Computed values

crystal, symmetry, case, experiment, method, remark, result
vacuum-separated Hf0.5Zr0.5O2 (001) slab containing 6 cation planes and constructed from the non-centrosymmetric orthorhombic structure (space group Pca2_1), -, "polar axis c, Hf and Zr in alternate planes, 1×2 cell, with 2 × (OH⁻ added on the positive face and H⁺ added on the negative face), doped with 1 La for Hf and 1 F for O per 53 Å² cell, dopants in the outermost cation layer at the polarization's negative face", -, r²SCAN+rVV10, not checked against measurements; sensitive to the arrangement of H; the k-mesh can miss a band edge, ionisation energy (polarization's positive face) 6.86 eV; ionisation energy (polarization's negative face) 5.89 eV; electron affinity (polarization's positive face) 2.66 eV; electron affinity (polarization's negative face) 1.68 eV; computed band gap (counting any surface states) 4.21 eV
4H-CSi, -, "fluorine–scandium complex (F_i–Sc_Si), 4H polytype, charge -2, Cs symmetry, atom: the defect's F, with 3 Si, 1 Sc and 4 C as neighbours", -, DFT-r2SCAN, -, "on-site force constant (stiffest axis, with all other atoms held) 16.8 eV/Å²; on-site force constant (middle axis, with all other atoms held) 16.6 eV/Å²; on-site force constant (softest axis, with all other atoms held) 10.8 eV/Å²"
tetragonal (P42/nmc) HfO2 with Gd on 12.5% of the cation sites and F on 6.25% of the anion sites, -, "stress-free, one quasi-random Hf28Gd4O60F4 cell", -, r²SCAN+rVV10, "not checked against measurements; the tetragonal cell is distorted, and is tetragonal only on average", shortest edge of the pseudocubic cell 5.111 Å; middle edge of the pseudocubic cell 5.128 Å; longest edge of the pseudocubic cell 5.205 Å
S_Si near the Si4O5N2/Si(001) interface, -, at a depth of 2.9 Å in the Si from interface 1, -, TASK, one site in one model; one charge is only metastable; the same calculation in HSE06 missed its lab check, transition level above valence band of Si (+2/+1) -0.04 eV
polar Pca2_1 Hf0.5Zr0.5O2(001) slab between the Ti faces of two TiN(111) electrodes shorted together, -, "thickness 8 cation planes, ordered alloy, rock-salt TiN strained to the film's in-plane lattice, abrupt single-domain, P relative to the cubic fluorite reference, Al in place of the metal of the top interface's first electrode plane, P oriented away from the top interface", -, LDA on r²SCAN+rVV10 geometries, the same calculation in HSE06 missed its lab check; the film became distorted at an interface, electron barrier (interface that the polarization points away from) 0.61 eV; electron barrier (interface that the polarization points toward) 0.30 eV; hole barrier (interface that the polarization points away from) 3.34 eV; hole barrier (interface that the polarization points toward) 3.66 eV
a-InGaZnO (In:Ga:Zn = 1:1:2), -, "O atom (neighbours Ga at 1.87 Å (which has 4 O), Zn at 2.00 Å (4 O), In at 2.04 Å (4 O); 2.48 Å from the defect) at an O vacancy (charge +2; the missing O was bonded to 1 In, 1 Ga and 1 Zn; nearest metals In at 2.2 Å, Ga at 2.3 Å, Zn at 2.4 Å, Zn at 3.2 Å and Zn at 3.3 Å)", -, r²SCAN ΔSCF, "not checked against measurements; a learned potential made the glass; without the cell's charged background, about 0.2 eV higher per unit of positive charge", core-level O 1s binding-energy shift (relative to its element's mean in the defect-free film) 0.38 eV
the reaction Ir(EtCp)(cod)* → Ir(EtCp)* + cod* on Ir(211) precovered with 7.7 O per nm², -, "1.82 nm² cell, cod: 1,5-cyclooctadiene", -, r²SCAN+rVV10//rev-vdW-DF2, the same calculation in rev-vdW-DF2 missed its lab check on clean surfaces' barriers; the clean surface was searched harder than the layer; it binds differently on the clean surface, "energy of the transition state less that on the clean surface, both relative to the gas 2.82 eV"
"decomposition of adsorbed Rh(cyclo[C(CHCH3)CHCHCHCH])(1,5-cyclooctadiene) to adsorbed Rh(1,5-cyclooctadiene) and adsorbed cyclo[C(CHCH3)CHCHCHCH] on the (111) surface of rhodium", -, "cod: 1,5-cyclooctadiene", -, harmonic transition-state theory on rev-vdW-DF2, "this method missed its lab check on barriers; an adsorbate's ring lies on the surface, and has nearly left its metal", log10 of the forward rate constant in s⁻¹ (200 °C) 12.8; log10 of the forward rate constant in s⁻¹ (300 °C) 12.9; log10 of the forward rate constant in s⁻¹ (400 °C) 12.9
the reaction Al(CH3CH(CH2)CH3)2(Cp)* → Al(CH3CH(CH2)CH3)2* + (Cp)* on Al/Cu-terminated θ-CuAl2(101), -, -, -, harmonic transition-state theory on rev-vdW-DF2, "this method missed its lab check on barriers; only an estimate, as no saddle converged", "log10 of the forward rate constant in s⁻¹ (200 °C) 8.6; log10 of the forward rate constant in s⁻¹ (300 °C) 9.3; log10 of the forward rate constant in s⁻¹ (400 °C) 9.8; log10 of the backward rate constant in s⁻¹ (300 °C, per site at unit coverages) 6.5; log10 of the reaction probability per collision from the gas (300 °C) 0.0"
amorphous InGaZnO4 (a-InGaZnO4), -, "In atom (bonded to 5 O; 3.20 Å from the defect) at an O vacancy holding one H (charge -1; as H on metal; the missing O was bonded to 3 In; nearest metals In at 1.7 Å, In at 1.8 Å, In at 2.2 Å, Zn at 3.1 Å and In at 3.2 Å)", -, LAK on r²SCAN geometries, "such values missed their lab check, which had only other elements; a learned potential made the glass; it may ionize in a larger cell; metals trap two of the electrons, and in HSE06 such forms are almost never as stable as charge +1; the sign means little, as η is near 1", quadrupole coupling C_Q of ¹¹⁵In -194 MHz
reaction Ni(tmeda)Cl2* → Ni(tmeda)Cl* + Cl* on Ni/Si-terminated NiSi(111) precovered with 2.6 Si per nm², -, "1.54 nm² cell, tmeda: tetramethylethylenediamine", -, harmonic transition-state theory on optB88-vdW//rev-vdW-DF2, "the same calculation in rev-vdW-DF2 missed its lab check on clean surfaces' barriers; an adsorbed state may be short-lived; the surface itself rearranges; may be too fast, as any rise to the separated fragments isn't counted; further bonds break past the saddle", log10 of the forward rate constant in s⁻¹ (200 °C) 10.4; log10 of the forward rate constant in s⁻¹ (300 °C) 10.8; log10 of the forward rate constant in s⁻¹ (400 °C) 11.0
am-HfO2 with a surface F concentration of 6.7 at./nm², -, "Cl atom (bonded to Hf; one of 3 alike) of intact adsorbed HfCl4, surface coverage 0.84 nm⁻²", -, PBEsol ΔSCF on r²SCAN+rVV10 geometries, "not checked against measurements; one small patch, and a learned potential made the glass; the surface is metastable, as it has a lower form; a bond of the surface opens", core-level Cl 2p3/2 binding-energy shift (relative to Cl bonded to Hf in gaseous HfCl4) -2.06 eV
hydroxylated MgO(111) surface with 13.1 bridging OH groups per nm², -, "In atom (bonded to 3 C, and to O of the surface) of intact adsorbed InMe3, surface coverage 1.09 nm⁻²", -, HSE06 ΔSCF on r²SCAN+rVV10 geometries, "its lab check passed, but had no case like this; its calibration, in a metal, may not carry over", "core-level In 3d5/2 binding energy (from the vacuum level of the adsorbate-free surface, calibrated to one measured line) 447.23 eV"
bare Pd(111) slab, -, "Si atom (bonded to 2 N and 2 C) of intact adsorbed SiMe2(NMe2)2, surface coverage 0.95 nm⁻²", -, PBEsol ΔSCF on r²SCAN+rVV10 geometries, not checked against measurements, "core-level Si 2p3/2 binding-energy shift (relative to Si bonded to 2 N and 2 C in gaseous SiMe2(NMe2)2, after adding the adsorbate-free surface's work function) 0.83 eV"
[CH3][N]1[Si]2[N]([CH3])[C]12[CH3] adsorbed on Ni(111), -, -, -, rev-vdW-DF2, this method missed its lab check, "formation energy (against CH4(g), NH3(g), SiH4(g) and H2(g)) 1.99 eV"
HfO4Zr, #7, "yttrium–tantalum complex (YHf–TaHf), polar orthorhombic phase, Hf and Zr in alternate (001) planes, charge +1, spin 1/2, about C1 symmetry, nucleus: Hf with 7 O at 2.09 to 2.28 Å, 2.12 Å from the atom with the most spin", -, r²SCAN on HSE06 geometries, "a lower, rearranged state exists; the isotropic part lacks core polarization", isotropic ¹⁷⁷Hf hyperfine coupling a -16.6 MHz; axial ¹⁷⁷Hf hyperfine coupling b (A∥ = a + 2b) -0.45 MHz
amorphous In-Ga-Zn oxide (In:Ga:Zn = 3:2:1), -, "In atom (bonded to 5 O; 3.78 Å from the defect) at an O vacancy (charge 0; the missing O was bonded to 1 In and 2 Ga; nearest metals Ga at 1.5 Å, Ga at 1.7 Å, In at 2.7 Å, Ga at 3.3 Å and Zn at 3.6 Å)", -, LAK on r²SCAN geometries, "such values missed their lab check, which had only other elements; a learned potential made the glass; the sign means little, as η is near 1", quadrupole coupling C_Q of ¹¹⁵In -195 MHz
"Zn diffusion along the symmetrical [1-10] tilt boundary (Σ = 3, (111) boundary plane) in body-centred cubic Mo", -, -, -, RPBE, the same calculation in r2SCAN missed its lab check, migration barrier of the pair of substitutional Zn and a vacancy on Mo sites (along [1-10]) 1.20 eV; migration barrier of the pair of substitutional Zn and a vacancy on Mo sites (along [11-2]) 1.20 eV; migration barrier of the Zn interstitial or interstitialcy (along [1-10]) 1.40 eV; migration barrier of the Zn interstitial or interstitialcy (along [11-2]) 1.40 eV
amorphous In-Zn oxide (In:Zn = 2:1), -, "In atom (bonded to 5 O; 3.55 Å from the defect) at interstitial H (charge +1; as a hydroxyl; nearest metals Zn at 2.4 Å, In at 2.8 Å, In at 2.8 Å, In at 2.9 Å and In at 3.2 Å)", -, DFT-r2SCAN, "not checked against measurements; a learned potential made the glass; without the cell's charged background, about 0.2 eV higher per unit of positive charge; with the core hole its sign may differ", initial-state In 1s binding-energy shift (relative to its element's mean in the defect-free film) -0.42 eV; initial-state In 1s binding-energy shift (relative to the same atom without the defect) -0.06 eV
the reaction Pt(CH3)2(cod)* → Pt(CH3)2* + cod* on Pt(111), -, "cod: 1,5-cyclooctadiene", -, optB88-vdW//rev-vdW-DF2, "the same calculation in rev-vdW-DF2 missed its lab check; it probably has a faster way to split; no saddle, and the path may rise further", energy of the proposed path's top above the adsorbed reactant 0.24 eV; energy of the proposed path's top relative to the gas-phase reactant -1.95 eV
amorphous Ga2O3 (a-Ga2O3), -, "Ga atom (neighbours O at 1.91, 1.91, 1.92 and 1.99 Å; H at 1.64 Å; nearest metal Ga at 2.75 Å; 1.64 Å from the defect) at an O vacancy with one H 2.6 Å away (charge -1; as H on metal; the missing O was bonded to 4 Ga; the metals nearest to the vacant site are Ga at 1.5 Å, Ga at 1.8 Å, Ga at 2.3 Å, Ga at 2.3 Å and Ga at 3.3 Å)", -, LAK on r²SCAN geometries, such values missed their lab check; a learned potential made the glass; metals trap two of the electrons, quadrupole coupling C_Q of ⁷¹Ga 11.4 MHz; field-gradient asymmetry η 0.53
Hf(N(CH3)2)3(NH) on an Hf/N-terminated HfN(100) slab, -, -, -, rev-vdW-DF2, this method missed its lab check, "formation energy (against Hf(s), CH4(g), NH3(g) and H2(g)) -0.24 eV"
amorphous ternary oxide containing indium and gallium in a mole ratio of 2 to 1, -, "O atom (neighbours Ga at 1.91 Å (which has 5 O), In at 2.06 Å (6 O), In at 2.14 Å (6 O)), pristine structure from quench run 7, 1 eV line broadening, absolute energy scale set by the measured peak of ZnO", -, r²SCAN with a full core hole, such values missed their lab check; a learned potential made the glass, onset of the O K-edge absorption (where the cross-section reaches 0.25 Mb) 531.78 eV; centroid of the O K-edge absorption (over 528 to 548 eV) 538.45 eV; peak energy of the O K-edge absorption (1st of 4 peaks) 533.8 eV; peak energy of the O K-edge absorption (2nd of 4 peaks) 535.7 eV; peak energy of the O K-edge absorption (3rd of 4 peaks) 538.6 eV; peak energy of the O K-edge absorption (4th of 4 peaks) 540.2 eV
"fluorinated alpha-Al2O3(0001), 10.2 F/nm²", -, "reaction Al(NH2)* + F* + NH3(g) → Al(NH2)2* + HF(g) at a top Al atom (originally bonded to 3 F and 3 O), reconstructed surface, 1.37 nm² cell", -, HSE06-D3(BJ)//r²SCAN+rVV10, "not checked against measurements; the surface has many rebuilt forms, and lower ones may exist", reaction energy of the ligand's uptake 0.06 eV
NTi (331), #225, "unreconstructed, vicinal to Ti-terminated (111), second-lowest-energy step-edge termination (PBEsol, midway chemical potentials), least-coordinated atom Ti with 2 neighbours, deficit of 0.33 N atoms per period relative to bulk and terraces", NTi (Fm-3m): work function = 3.75 eV, r²SCAN+rVV10 on rescaled PBEsol geometries, "not checked against measurements; run without spin, though a magnetic state lies lower", work function 3.85 eV
amorphous In-Ga-Zn oxide (In:Ga:Zn = 1:3:2), -, "Zn atom (bonded to 4 O; 2.81 Å from the defect) at an O vacancy (charge 0; the missing O was bonded to 2 Ga and 1 Zn; nearest metals Ga at 1.7 Å, Ga at 1.7 Å, Zn at 2.8 Å, Ga at 3.2 Å and Ga at 3.3 Å)", -, LAK on r²SCAN geometries, such values missed their lab check; a learned potential made the glass, quadrupole coupling C_Q of ⁶⁷Zn 36.1 MHz
m-O2Zr, -, "strontium–fluorine complex (SrZr–FO), charge 0, spin 1/2, on the O site with 3 Zr at a mean 2.09 Å, about C1 symmetry, nucleus: Sr with 1 F at 2.30 Å and 6 O at 2.32 to 2.48 Å, part of the defect, 2.38 Å from the atom with the most spin", -, DFT-HSE06, this charge is never the stable one; the isotropic part lacks core polarization, principal ⁸⁷Sr hyperfine value (smallest in size) -11.7 MHz; principal ⁸⁷Sr hyperfine value (middle in size) -11.8 MHz; principal ⁸⁷Sr hyperfine value (largest in size) -27.6 MHz
gaseous MoCl4(NCMe), -, name: (acetonitrile)tetrachloromolybdenum, -, r²SCAN-D4//ωB97X-D3(BJ), not checked against measurements; the ion may have a lower form, adiabatic electron affinity 2.26 eV
one Zr atom filling a single Al vacancy 4.2 Å beneath the Al/Ni-terminated (110) facet of NiAl, -, -, -, rev-vdW-DF2, this method missed its lab check on pure metals, "substitution energy (Zr taken from solid Zr, Al returned to solid Al) 1.00 eV"
amorphous In-Zn oxide (In:Zn = 5:1), -, "O atom (bonded to 3 In and 1 Zn; 3.27 Å from the defect) at an O vacancy with one H 2.1 Å away (charge -1; as H on metal; the missing O was bonded to 3 In; the metals nearest to the vacant site are In at 1.7 Å, In at 1.8 Å, In at 2.2 Å, In at 3.6 Å and In at 3.9 Å)", -, DFT-r2SCAN, "not checked against measurements; a learned potential made the glass; the structure isn't a minimum in HSE06; metals trap two of the electrons, and in HSE06 such forms are almost never as stable as charge +1; without the cell's charged background, about 0.2 eV higher per unit of positive charge; with the core hole its sign may differ", initial-state O 1s binding-energy shift (relative to its element's mean in the defect-free film) 0.70 eV; initial-state O 1s binding-energy shift (relative to the same atom without the defect) -0.06 eV
bare Al(111), -, "ordered monolayer of the phosphonic acid C12H27O3P (R-PO(OH)2 → RPO3* + H2, R = dodecyl)", -, optB88-vdW on rev-vdW-DF2 geometries, "not checked against measurements; a thicker slab binds a little more weakly; a small difference, which magnifies errors", "reaction energy per added molecule (on going from 3.63 to 4.15 per nm², negative if favourable) -4.9 eV"
gaseous BMe2(NEtMe), -, name: (ethylmethylamino)dimethylborane, -, G0W0@ωB97X-D3(BJ)//ωB97X-D3(BJ), not checked against measurements, "binding energy of occupied level 12 (counted from the highest, with levels of like energy grouped) 20.1 eV; binding energy of occupied level 13 (counted from the highest, with levels of like energy grouped) 21.6 eV; binding energy of occupied level 14 (counted from the highest, with levels of like energy grouped) 22.0 eV; binding energy of occupied level 15 (counted from the highest, with levels of like energy grouped) 22.6 eV; binding energy of occupied level 16 (counted from the highest, with levels of like energy grouped) 24.1 eV; binding energy of occupied level 17 (counted from the highest, with levels of like energy grouped) 28.0 eV"